Simulation summary

4H-SiC
functional: SCAN
remark: doubtful: it includes the strain energy of another functional's geometry
relative energy E_rel (reference: R3m structure): -0.78 meV/atom